crystal & system & method & remark & ground-state intrinsic atomic orbital (IAO) charge on the silicon atom [e] \\
\hline
SiO2/Si(001) (model 3) & Si atom (bonded to 3 O at 1.63 to 1.66 Å and 1 Si at 2.39 Å; 1.8 Å from the defect's centre; 0.1 Å into the amorphous SiO2 from the interface) at a Si vacancy (charge +1; spin moment 1 μB; 0.6 Å into the Si from the interface) in a stack & DFT-HSE06 & one small model of the interface; includes a wider rearrangement of the stack; atoms move off their sites; not converged with the cell's size & 1.48 \\
HfO2/SiO2 on Si(001) (model 2) & Si atom (bonded to 1 O at 1.65 Å and 2 Si at 2.33 Å; 0.0 Å from the defect's centre; 0.6 Å into the Si from the Si/SiO2 interface at the channel's lower face) at a Si dangling bond (backed by two Si and one O) (charge 0; spin moment 1 μB; 0.6 Å into the Si from the Si/SiO2 interface at the channel's lower face) in a stack & DFT-HSE06 & one small model of the interface & 0.54 \\
4H-SiC/SiO2 heterostructure formed on the polar faces (model no. 3) & Si atom (bonded to 4 O at 1.61 to 1.63 Å; 5.3 Å into the amorphous SiO2 from the interface at the C face (000-1) of 4H-SiC) in a stack & DFT-HSE06 & one small model of the interface & 1.85 \\